Computed values

r2SCAN meta-GGA predicts that monoclinic PdSeS (#12) has a reflectance (450 nm) of 40 %, a reflectance (550 nm) of 44 %, a reflectance (633 nm) of 45 % and a reflectance (650 nm) of 46 %.